CuMgPt₂O₆ (Cmmm, No. 65), temperature: 300 by HSE (remark: without scattering by spins) → lattice contribution to the thermal conductivity at 300 K, maximum over all directions (Boltzmann transport, HSE06) 43.73 W/(m K), mean lattice contribution to the thermal conductivity at 300 K with all elements monoisotopic (Boltzmann equation, HSE06) 28.15 W/(m K), a-axis lattice thermal conductivity at 300 K (BTE, HSE06) 23.93 W/(m K), b-axis lattice thermal conductivity at 300 K (HSE06, phonon BTE) 15.51 W/(m K), c-axis κl at T = 300 K obtained by solving the BTE at the HSE06 level 43.73 W/(m K)